Computed values

Mg$_3$Au$_2$Zn$_4$ in C2/m, Hg dopant on a Zn site (Hg$_{Zn}$) (next to 2 Au, 6 Mg and 2 Zn), 1 of 16 replaced by GGA-PBEsol → substitution energy -0.09 eV
BaSr$_2$Pd in Cmcm, Hf dopant on a Sr site (Hf$_{Sr}$), 1 of 12 replaced by HSE → substitution energy 1.64 eV
Mg$_6$InAl in P4/mmm, Cd dopant on a Mg site (Cd$_{Mg}$) (next to 4 In and 8 Mg), 1 of 24 replaced by r²SCAN+rVV10 → substitution energy 0.03 eV
Tl$_3$TaS$_4$ in I$\bar{4}$3m, Nb dopant on a Ta site (Nb$_{Ta}$), 1 of 4 replaced by GGA-PBEsol → substitution energy 0.11 eV